When a neutral Pd_Sn center in tetragonal Pd2CuSn in P4/mmm, #123 (32-atom supercell) is calculated with SCAN+rVV10, the density of states within about 0.4 eV of the Fermi energy is 0.329 states/eV per atom.

When tetragonal YRhAl5 in P4/mmm, #123 is calculated with vdW-DF3-opt2 (remark: doubtful), the density of states within about 0.4 eV of the Fermi energy is 0.250 states/eV per atom.

When monoclinic Ti2ZnAl2Ga in P2/m, #10 is calculated with r2SCAN, the density of states within about 0.4 eV of the Fermi energy is 0.436 states/eV per atom and the enthalpy of mixing ΔH_mix from the Cmmm end members Ti2ZnAl3 and Ti2ZnGa3 is -6.257 meV per atom.

When a neutral Mo vacancy in MoSi in P4/nmm (32-atom cell) is calculated with r2SCAN+D3(BJ), the density of states within about 0.4 eV of the Fermi energy is 0.373 states/eV per atom.

When a Ta_Nb center (7-fold site) in monoclinic Nb3B4 in C2/m, #12 (site fraction 1/15) is calculated with r2SCAN, the density of states within about 0.4 eV of the Fermi energy is 0.285 states/eV per atom.

When In5Ga2Sn4 in C2/m is calculated with SOGGA, the density of states within about 0.4 eV of the Fermi energy is 0.476 states/eV per atom.

We ran HSE06 on a neutral Pd vacancy in PdTe2 in Pnma (24-atom cell) and found that its density of states within about 0.4 eV of the Fermi energy is 0.377 states/eV per atom.

We ran PBEsol on a neutral Va_Hf center (6-fold site) in Hf3AlC2 MAX phase (36-atom supercell) and found that its density of states within about 0.4 eV of the Fermi energy is 0.304 states/eV per atom.